DFT results

Crystal & Space group & System & Method & Remark & Result \\
\hline
CuB0.25In0.75Se2 & I-42d & random substitutional alloy & r2SCAN meta-GGA & - & ΔH$_{mix}$ 34.5 meV per atom; regular-solution coefficient of the mixing energy 0.736 eV per shared site; density 5.74 g cm⁻³; V/V$_{Vegard}$ − 1 -0.1 % \\
Y$_{0.25}$Ga$_{1.75}$Se$_{3}$ & Cc, No. 9 & random-alloy phase & r2SCAN meta-GGA & The cell didn't keep the structure that is given, since its atoms moved up to 1.1 Å from their sites, so its values are those of a distorted form & ΔH$_{mix}$ 17.9 meV per atom; regular-solution coefficient of the mixing energy 0.409 eV per shared site; density 4.82 g cm⁻³; V/V$_{Vegard}$ − 1 -1.8 % \\
Zn$_{0.629}$Hg$_{0.371}$Se & F$\bar{4}$3m, No. 216 & random-alloy phase & r2SCAN+rVV10 & - & ΔH$_{mix}$ 12.5 meV per atom; regular-solution coefficient of the mixing energy 0.107 eV per shared site; density 6.56 g cm⁻³; V/V$_{Vegard}$ − 1 -0.4 % \\
Zn$_{0.1}$Cd$_{0.9}$SnAs$_{2}$ & I$\bar{4}$2d, No. 122 & random-alloy phase & r2SCAN+rVV10 & - & ΔH$_{mix}$ 2.3 meV per atom; regular-solution coefficient of the mixing energy 0.104 eV per shared site; density 5.65 g cm⁻³; V/V$_{Vegard}$ − 1 0.0 % \\
Ir0.746Ag0.254 & Fm-3m & random alloy & r2SCAN meta-GGA & - & ΔH$_{mix}$ 284.4 meV per atom; regular-solution coefficient of the mixing energy 1.501 eV per shared site; density 19.08 g cm⁻³; V/V$_{Vegard}$ − 1 -0.6 % \\
PbSe$_{0.257}$Te$_{0.743}$ & Fm$\bar{3}$m, No. 225 & random-alloy phase & r2SCAN+rVV10 & - & ΔH$_{mix}$ 11.1 meV per atom; regular-solution coefficient of the mixing energy 0.116 eV per shared site; density 8.16 g cm⁻³; V/V$_{Vegard}$ − 1 0.1 % \\
Ti0.233Zr0.767S3 & P21/m & random alloy & r2SCAN+rVV10 & - & ΔH$_{mix}$ 6.6 meV per atom; regular-solution coefficient of the mixing energy 0.148 eV per shared site; density 3.60 g cm⁻³; V/V$_{Vegard}$ − 1 0.3 % \\
Sc$_{0.25}$Ga$_{0.75}$TaO$_{4}$ & P2/c, No. 13 & random-alloy phase & r2SCAN meta-GGA & - & ΔH$_{mix}$ 7.0 meV per atom; regular-solution coefficient of the mixing energy 0.225 eV per shared site; density 7.86 g cm⁻³; V/V$_{Vegard}$ − 1 0.0 % \\
Hf0.5Cr0.5N & Fm-3m & random alloy & r2SCAN meta-GGA & - & ΔH$_{mix}$ 69.6 meV per atom; regular-solution coefficient of the mixing energy 0.557 eV per shared site; spin magnetisation per atom 0.00 μ_B/atom; density 10.24 g cm⁻³; V/V$_{Vegard}$ − 1 3.0 % \\
B$_{0.067}$Ga$_{0.933}$P & P6$_{3}$mc, No. 186 & random-alloy phase & r2SCAN meta-GGA & - & ΔH$_{mix}$ 38.4 meV per atom; regular-solution coefficient of the mixing energy 1.235 eV per shared site; density 4.10 g cm⁻³; V/V$_{Vegard}$ − 1 -0.1 % \\
Mn$_{0.062}$Mg$_{0.938}$Te & P6$_{3}$mc, No. 186 & random-alloy phase & r2SCAN+rVV10 & - & ΔH$_{mix}$ 1.4 meV per atom; regular-solution coefficient of the mixing energy 0.048 eV per shared site; spin magnetisation per atom 0.00 μ_B/atom; density 3.84 g cm⁻³; V/V$_{Vegard}$ − 1 0.0 % \\
ZrO1.875Te0.125 & P21/c & random alloy & r2SCAN meta-GGA & The cell didn't keep the structure that is given, since its atoms moved up to 1.7 Å from their sites, so its values are those of a distorted form & ΔH$_{mix}$ 139.7 meV per atom; regular-solution coefficient of the mixing energy 3.577 eV per shared site; density 5.55 g cm⁻³; V/V$_{Vegard}$ − 1 8.5 % \\
Pt$_{2}$Al$_{0.75}$In$_{2.25}$ & P$\bar{3}$m1, No. 164 & random-alloy phase & r2SCAN meta-GGA & - & ΔH$_{mix}$ 34.1 meV per atom; regular-solution coefficient of the mixing energy 0.303 eV per shared site; density 11.59 g cm⁻³; V/V$_{Vegard}$ − 1 0.8 % \\
In$_{2}$V$_{0.625}$Ti$_{0.375}$O$_{5}$ & Pna2$_{1}$, No. 33 & random-alloy phase & r2SCAN+U & - & ΔH$_{mix}$ 0.5 meV per atom; regular-solution coefficient of the mixing energy 0.016 eV per shared site; spin magnetisation per atom 0.08 μ_B/atom; density 6.33 g cm⁻³; V/V$_{Vegard}$ − 1 0.0 % \\
W0.233Mo0.767C & P-6m2 & random alloy & r2SCAN meta-GGA & - & ΔH$_{mix}$ 0.7 meV per atom; regular-solution coefficient of the mixing energy 0.008 eV per shared site; density 10.3 g cm⁻³; V/V$_{Vegard}$ − 1 0.0 % \\
Ba$_{2}$Sn$_{0.5}$Zr$_{0.5}$O$_{4}$ & I4/mmm, No. 139 & random-alloy phase & r2SCAN meta-GGA & - & ΔH$_{mix}$ -3.6 meV per atom; regular-solution coefficient of the mixing energy -0.101 eV per shared site; density 6.31 g cm⁻³; V/V$_{Vegard}$ − 1 -0.1 % \\
Y0.875Gd0.125TiO3 & Pnma & random alloy & r2SCAN+U & - & ΔH$_{mix}$ 0.3 meV per atom; regular-solution coefficient of the mixing energy 0.012 eV per shared site; spin magnetisation per atom 0.03 μ_B/atom; density 5.51 g cm⁻³; V/V$_{Vegard}$ − 1 0.0 % \\
Cu$_{2}$Cd$_{0.75}$Zn$_{0.25}$GeSe$_{4}$ & I$\bar{4}$2m, No. 121 & random-alloy phase & r2SCAN meta-GGA & - & ΔH$_{mix}$ 1.2 meV per atom; regular-solution coefficient of the mixing energy 0.050 eV per shared site; density 5.62 g cm⁻³; V/V$_{Vegard}$ − 1 0.0 % \\
CaSn$_{0.767}$Ge$_{0.233}$ & Cmcm, No. 63 & random-alloy phase & r2SCAN meta-GGA & - & ΔH$_{mix}$ 14.5 meV per atom; regular-solution coefficient of the mixing energy 0.162 eV per shared site; density 4.24 g cm⁻³; V/V$_{Vegard}$ − 1 0.3 % \\
Ge$_{0.5}$Sn$_{0.5}$O$_{2}$ & P4$_{2}$/mnm, No. 136 & random-alloy phase & r2SCAN meta-GGA & - & ΔH$_{mix}$ 43.9 meV per atom; regular-solution coefficient of the mixing energy 0.527 eV per shared site; density 6.63 g cm⁻³; V/V$_{Vegard}$ − 1 0.3 % \\
Mo$_{0.238}$Sn$_{0.762}$S$_{2}$ & P$\bar{3}$m1, No. 164 & random-alloy phase & r2SCAN+rVV10 & - & ΔH$_{mix}$ 35.3 meV per atom; regular-solution coefficient of the mixing energy 0.583 eV per shared site; spin magnetisation per atom 0.03 μ_B/atom; density 4.39 g cm⁻³; V/V$_{Vegard}$ − 1 2.6 % \\
Sr0.938Ni0.062O & Fm-3m & random alloy & r2SCAN meta-GGA & - & ΔH$_{mix}$ 44.1 meV per atom; regular-solution coefficient of the mixing energy 1.505 eV per shared site; spin magnetisation per atom 0.00 μ_B/atom; density 4.98 g cm⁻³; V/V$_{Vegard}$ − 1 2.4 % \\
Ni$_{0.75}$As$_{1.25}$Se$_{3}$ & P2$_{1}$/c, No. 14 & random-alloy phase & r2SCAN+rVV10 & The cell didn't keep the structure that is given, since its atoms moved up to 1.1 Å from their sites and it was strained by 7%, so its values are those of a distorted form & ΔH$_{mix}$ 119.2 meV per atom; regular-solution coefficient of the mixing energy 1.271 eV per shared site; spin magnetisation per atom 0.08 μ_B/atom; density 5.15 g cm⁻³; V/V$_{Vegard}$ − 1 4.9 % \\
PbTe0.257Se0.743 & Fm-3m & random alloy & r2SCAN+rVV10 & - & ΔH$_{mix}$ 12.1 meV per atom; regular-solution coefficient of the mixing energy 0.126 eV per shared site; density 8.19 g cm⁻³; V/V$_{Vegard}$ − 1 0.1 % \\
GaAlO$_{3}$ & R$\bar{3}$c, No. 167 & random-alloy phase & r2SCAN meta-GGA & - & ΔH$_{mix}$ 11.6 meV per atom; regular-solution coefficient of the mixing energy 0.116 eV per shared site; density 5.30 g cm⁻³; V/V$_{Vegard}$ − 1 0.1 % \\
Sn$_{0.05}$Zr$_{0.95}$O$_{2}$ & P2$_{1}$/c, No. 14 & random-alloy phase & r2SCAN meta-GGA & - & ΔH$_{mix}$ 8.3 meV per atom; regular-solution coefficient of the mixing energy 0.524 eV per shared site; density 5.84 g cm⁻³; V/V$_{Vegard}$ − 1 -0.1 % \\
LaPt$_{0.267}$Rh$_{0.733}$ & Cmcm, No. 63 & random-alloy phase & r2SCAN meta-GGA & - & ΔH$_{mix}$ -10.1 meV per atom; regular-solution coefficient of the mixing energy -0.103 eV per shared site; density 9.20 g cm⁻³; V/V$_{Vegard}$ − 1 -0.1 % \\
Cu$_{0.367}$Ag$_{0.633}$AlO$_{2}$ & R$\bar{3}$m, No. 166 & random-alloy phase & r2SCAN meta-GGA & - & ΔH$_{mix}$ 12.4 meV per atom; regular-solution coefficient of the mixing energy 0.213 eV per shared site; density 5.90 g cm⁻³; V/V$_{Vegard}$ − 1 -0.1 % \\
AgGaS$_{0.5}$Te$_{1.5}$ & I$\bar{4}$2d, No. 122 & random-alloy phase & r2SCAN+rVV10 & - & ΔH$_{mix}$ 23.6 meV per atom; regular-solution coefficient of the mixing energy 0.251 eV per shared site; density 5.79 g cm⁻³; V/V$_{Vegard}$ − 1 -0.4 % \\
NiAl0.233Zn0.767 & Pm-3m & random alloy & r2SCAN meta-GGA & - & ΔH$_{mix}$ 0.4 meV per atom; regular-solution coefficient of the mixing energy 0.005 eV per shared site; spin magnetisation per atom 0.00 μ_B/atom; density 8.23 g cm⁻³; V/V$_{Vegard}$ − 1 0.0 % \\
Ta$_{5}$Ge$_{1.5}$Ga$_{1.5}$ & I4/mcm, No. 140 & random-alloy phase & r2SCAN meta-GGA & - & ΔH$_{mix}$ -7.7 meV per atom; regular-solution coefficient of the mixing energy -0.083 eV per shared site; density 14.05 g cm⁻³; V/V$_{Vegard}$ − 1 -0.1 % \\
Cu2MgSiSe2.5S1.5 & Pmn21 & random alloy & r2SCAN meta-GGA & - & ΔH$_{mix}$ 7.6 meV per atom; regular-solution coefficient of the mixing energy 0.065 eV per shared site; density 4.27 g cm⁻³; V/V$_{Vegard}$ − 1 -0.1 % \\